According to r2SCAN on HSE06 geometries, Sn on Ga's site next to a vacancy of As in zinc-blende GaAs (F-43m) (charge +1, spin 1/2, about Cs symmetry, nucleus: As with 3 Ga at 2.44 to 2.46 Å and 1 Sn at 2.73 Å, 5.99 Å from the atom with the most spin) (remark: this charge is never the stable one) has a quadrupole coupling eQVzz/h of ⁷⁵As of 23.6 MHz and a net spin on the atom (in its Voronoi cell) of 0.083 electrons.